Calculated properties

When hydrogen interstitial in a-Ga2O3 (charge state q = 0, hydroxyl with r(O–Ga) = 1.89, 2.05 Å and r(H···O) = 2.96 Å to the next O) is calculated with r2SCAN (remark: a learned potential made the glass), the bond length d(O-H) is 1.005 angstrom and the Bader charge on H is 0.46 e.

We ran rev-vdW-DF2 on the surface step Mo(CH2CHCH2)* + O* → Mo* + CH2CH(CH2)O* on a Mo(111) surface (remark: the saddle has no imaginary mode on a rigid slab; the saddle is only one stage's, and another may be higher; DFT didn't follow the whole path) and found that its length of the breaking Mo-C bond in the transition state is 3.29 angstrom, its forming C-O bond distance at the TS is 1.47 angstrom, its net Bader charge of the adsorbate at the transition state is -1.53 e and its zero-point vibrational energy correction to the forward reaction barrier is 0.00 eV.

When polar orthorhombic (Pca21) ZrO2 ((111) film at -2% biaxial strain, uniform polarization reversal with the polar and spacer layers swapping roles) is calculated with HSE06 on r²SCAN+rVV10 geometries (remark: not checked against measurements), the barrier height for polarization switching is 28.7 meV per formula unit.

When a Zn atom (with a share of the trapped electrons; neighbours O at 1.99, 2.04 and 2.06 Å; nearest metal Ga at 2.57 Å; 1.63 Å from the defect) at an O vacancy (charge 0; the missing O was bonded to 1 Ga and 2 Zn; nearest metals Ga at 1.5 Å, Zn at 1.6 Å, Zn at 2.0 Å, Ga at 3.1 Å and Zn at 3.6 Å) in amorphous Ga-Zn-O with Ga:Zn = 1:2 is calculated with r2SCAN (remark: a learned potential made the glass), the defect-induced increase in the s-electron population of the atom's sphere is 0.05.

When substitutional Al on the Hf site adjacent to substitutional Si on the Hf site (AlHf–SiHf) in polar orthorhombic HfO2 (Pca21) (charge -3, C1 symmetry, atom: the defect's Al, with 6 O as neighbours) is calculated with r2SCAN, the highest single-atom vibrational wavenumber with all other atoms frozen is 518 cm^-1, the single-atom vibrational frequency along the axis of intermediate stiffness with all other atoms frozen is 369 cm^-1 and the lowest vibrational wavenumber from the single-atom partial Hessian (all other atoms frozen) is 327 cm^-1.

When aniline adsorbed on amorphous Al2O3 with 7.2 OH per nm² (coverage 0.90 per nm², intact) is calculated with RPA@PBEsol//r²SCAN+rVV10 (remark: not checked against measurements; one small patch, and a learned potential made the glass; the surface is metastable, as it has a lower form), the electronic adsorption energy ΔE_ads, exothermic negative is -1.26 eV.

We ran ωB97M-V//r²SCAN+rVV10 with a CCSD(T) cluster correction on the reaction O-H* + Si(nPr)(OMe)3 → O-Si(OMe)3* + C3H8 (first ligand exchange) on a-SiO2 with 4.1 OH/nm² (A = 1.45 nm² per surface cell) (remark: not checked against measurements; one patch of a glass that a learned potential made) and found that its adsorption energy before reaction (negative if bound) is -1.46 eV, its reaction energy from separated reactants to separated products is -2.16 eV, its E(adsorbed products) − E(separated reactants), before desorption is -2.56 eV and its desorption energy of the gas-phase product is 0.40 eV.

When polar orthorhombic (Pca21) ZrO2 with In on 3.12% of the cation sites and Ta on 3.12% of the cation sites (stress-free, one quasi-random Zr30InTaO64 cell, single domain, axis 1 the long one and 3 along the polarization as counted from fluorite) is calculated with r²SCAN+rVV10 (remark: not checked against measurements), the stiffness tensor element c44 is 87 GPa, the stiffness tensor element c55 is 88 GPa and the stiffness tensor element c66 is 125 GPa.

We ran LAK on r²SCAN geometries on an O vacancy (charge +1; the missing O was bonded to 2 In and 1 Ga; nearest metals In at 1.9 Å, Ga at 2.2 Å, In at 2.2 Å, Zn at 3.8 Å and In at 3.9 Å) in amorphous oxide with a metal composition of In:Ga:Zn = 2:1:1 (remark: not checked against measurements; a learned potential made the glass; this form is never the stable one in HSE06) and found that its RMS field spread σB of the whole In, Ga and H EPR hyperfine pattern about its center of gravity is 363.5 mT, its overall ESR hyperfine broadening from In, Ga and H nuclei (standard deviation σ, single dominant nucleus excluded) is 5.3 mT and its participation ratio P of the spin distribution (~170-atom cell, whole cell = 1) is 0.039.

We ran rev-vdW-DF2//r²SCAN+rVV10 on the etch reaction CuCl2(s) + HBr(g) → CuClBr(g) + HCl(g) of CuCl2(s) (C2/m) (remark: only r2SCAN+rVV10 has a lab check's verdict; its electronic state is in doubt) and found that its overall reaction energy, normalized per atom removed is 1.34 eV.

We ran transition-state theory on rev-vdW-DF2//r²SCAN+rVV10 (no better than guessing on published processes) on the initial uptake of HfCl4 after the inhibitor (dimethylamino)trimethylsilane (100 Pa; a full layer wherever it stays) on bare Cu(100) versus amorphous SiO2 with 4.1 OH per nm² (precursor at 10 Pa) (remark: this method missed its lab check on sticking probabilities; first steps on ideal surfaces, not a film's selectivity; one patch of a glass that a learned potential made; the limits are for a further step that takes 1 s or no time; the slab has a lower form; this approach missed its lab check on selectivity; uptake on Cu(100) is rough; uptake on SiO2 may be too high) and found that its lower limit of log10 of the uptake-rate ratio Cu(100)/SiO2 at 150 °C is 9.9, its lower limit of log10 of the uptake-rate ratio Cu(100)/SiO2 at 250 °C is 5.9, its upper bound on log10 of the uptake-rate ratio, Cu(100) to SiO2, at 150 °C is 16.5 and its upper bound on log10 of the uptake-rate ratio, Cu(100) to SiO2, at 250 °C is 14.3.

We ran r²SCAN+rVV10 on zincblende AlN with 4.17% of the cations replaced by Ca and 4.17% of the anions by O (unstressed, disorder represented by a single Al46Ca2N46O2 quasirandom cell) and found that its effective coordination number around Al is 4.0, its average first-shell bond length of Al is 1.892 angstrom, its effective coordination number around Ca is 4.0, its average first-shell bond length of Ca is 2.206 angstrom, its effective coordination number around N is 3.9 and its average first-shell bond length of N is 1.894 angstrom.

We ran r²SCAN on r²SCAN+rVV10 geometries on the reaction Si-O + HCl → Si-Cl + H-O of one molecule with one Si-O bond in PSG with a 1:8 P:Si atomic ratio (modeled as Si32P4O74) (minimum over the sampled bonds of this type) (remark: the same calculation in r2SCAN+rVV10 missed its lab check on reaction energies; the glass is a bond-switching model) and found that its ΔE_rxn (vs. free molecule + empty glass, negative = favourable) is -0.02 eV.

We ran transition-state theory on rev-vdW-DF2//r²SCAN+rVV10 on the reaction N-H* + HfCpCl3 → N-Hf(C5H5)Cl2* + HCl (HfCpCl3 = trichloro(cyclopentadienyl)hafnium) on AlN(0001) with 0.75 ML NH2 + 0.25 ML NH3 on the surface Al atoms (1.00 nm² periodic slab, gas held at 10 Pa) (remark: this method missed its lab check on sticking probabilities; the adsorbed by-product has given its proton to another atom; the polar slab has an unscreened field) and found that its log10 of the site-normalised net rate (s⁻¹) at 150 °C, parallel reactions not considered is -10.8, its log10 of the site-normalised net rate (s⁻¹) at 250 °C, parallel reactions not considered is -9.3, its log10 of the site-normalised net rate (s⁻¹) at 350 °C, parallel reactions not considered is -8.3 and its log10 of the site-normalised net rate (s⁻¹) at 450 °C, parallel reactions not considered is -7.6.

We ran ωB97M-V//r²SCAN+rVV10 with a CCSD(T) cluster correction on the reaction H2O(g) → OH* + H* (dissociative adsorption; OH goes to the Si atom and H to the Ge atom) at the two atoms of one dimer (bare Si and bare Ge) on otherwise H-terminated Si(001)-(2×1) (A = 2.36 nm² per surface cell) (remark: r2SCAN+rVV10 missed its lab check on barriers) and found that its barrier height referenced to the adsorbed state is 0.48 eV, its apparent activation energy (TS relative to the separated reactants) is -0.28 eV and its activation energy of the reverse reaction is 2.15 eV.

When orthorhombic YPdGa2 (Cmcm) (b > c > a) is calculated with r2SCAN, the lattice parameter a is 4.409 angstrom, the lattice parameter b is 10.111 angstrom and the c is 6.577 angstrom.

We ran RPBE//rev-vdW-DF2 on the reaction SiH2N(CH3)2* → SiHN(CH3)2* + H* on Si/Ti-terminated C54-TiSi2(131) (axes a < b < c) and found that its intrinsic activation energy of the surface step, from the adsorbed reactant is 0.83 eV.

We ran r²SCAN with semicore states on a Ga atom (bonded to 4 O at 1.81 to 1.86 Å) in a-InGaZnO4 at a low density of 5.24 g/cm³ (quenched structure 4, no defects) (remark: such values missed their lab check; a learned potential made the glass) and found that its ⁷¹Ga NMR quadrupolar coupling parameter C_Q is 17.4 MHz.

When a N antisite on the O site adjacent to an O antisite on the N site (NO–ON) in orthorhombic Si2N2O (Cmc21) (in the q = 0 charge state) is calculated with r2SCAN, the N Bader charge (one atom, 3.7 Å from the defect center) is -2.31 e, the O Bader charge (one atom, 3.9 Å from the defect center) is -1.63 e, the N Bader charge (one atom, 3.9 Å from the defect center) is -2.30 e and the N Bader charge (one atom, 4.1 Å from the defect center) is -2.31 e.

We ran transition-state theory on optB88-vdW//r²SCAN+rVV10 on the reaction [C5H7O2]* + Hf(NEtMe)4 → NEtMe* + [C5H7O2]Hf(NEtMe)3* (Hf(NEtMe)4 = tetrakis(ethylmethylamido)hafnium) at a full inhibitor layer of acetylacetone (enol) (bound by Hacac → C5H7O2* + ½ H2; 2.7 per nm²) on W (110), bare (1.48 nm² periodic slab, gas held at 10 Pa) (remark: not checked against measurements; from a constrained structure, not a true saddle; with estimated vibrations) and found that its log10 of the forward rate constant from the adsorbed state (s⁻¹) at 250 °C is -38.4.

We ran r²SCAN+rVV10//rev-vdW-DF2 on the sublimation 1/2 Cu2(C10H17N2)2(s) → CuC10H17N2(g) (C10H17N2 has SMILES CC1(C)CC2CC(C)(C)[N-]C2=N1) (molecular crystal, space group Pbca, Z = 4) (remark: the same calculation in rev-vdW-DF2 missed its lab check on differences between like compounds) and found that its electronic sublimation energy (no vibrational corrections) is 374.2 kJ/mol and its enthalpy change on sublimation at 298 K is 367.7 kJ/mol.

When a shorted metal-ferroelectric-metal structure of Pca2_1 Hf0.5Zr0.5O2(001) with Mo(110) as top and bottom electrodes (8 cation planes thick, ordered alloy, bcc Mo strained to fit the film, abrupt single-domain model, polarization counted from cubic fluorite, polarized from bottom to top, with one O vacancy between cation planes 5 and 6 from the bottom, on a site that is threefold in the bulk, one per 79 Å², neutral cell) is calculated with LDA on r²SCAN+rVV10 geometries (remark: not checked against measurements; the defect is spread over several sites), the uncorrected vacancy formation energy referenced to O2 at 0 K is 6.63 eV.

We ran ωB97M-V//ωB97X-D3(BJ) on gaseous TeOF3 (name: trifluorooxotellurium) and found that its F 2p character of the orbital vacated on vertical ionization is 38 %, its O 2p character of the orbital vacated on vertical ionization is 27 %, its Te 5s character of the orbital vacated on vertical ionization is 17 %, its Te 5p character of the orbital vacated on vertical ionization is 16 % and its root-mean-square orbital radius r_rms of the electron removed by vertical ionization is 1.8 angstrom.

We ran RPBE on Rh-substituting Cl at the [001] symmetric tilt Σ5 (310) grain boundary in CsCl-type RhAl (solute coverage of one atom per 0.84 nm²) (remark: not checked against measurements) and found that its segregation energy at the most stable site, relative to a substitutional site in bulk RhAl (negative = favorable segregation) is -2.18 eV.